Computed values

WMo in Cmmm, -0.8% uniaxial strain along [001] / PET-OMat-S (machine-learned potential) (remark: without LO-TO splitting) / highest Γ-point phonon frequency 245 cm⁻¹
YInN2 in P4/mmm / LDA (remark: without LO-TO splitting) / highest Γ-point phonon frequency 472 cm⁻¹
W2SSe3 in C2/m, +1.5% shear strain between [010] and [100] / r2SCAN+D3(BJ) / mean nearest-neighbor separation 2.467 Å / shortest W–neighbor distance in the first coordination shell 2.405 Å / longest W–X distance (X = first-shell neighbor) 2.535 Å
TiAgAl2 in P4/mmm, external pressure of 6 GPa / r²SCAN / density of states N(E) averaged over approximately EF ± 0.2 eV 0.449 states/eV per atom / ⟨vF⟩ 4.933 10⁵ m/s